Br substituting for S (site 2 of 5) in Hf4S5Se2Te (space group Cm) (1 in 20) was studied in r2SCAN+D3(BJ), where its density of states within about 0.4 eV of the Fermi level equals 0.227 states/eV per atom.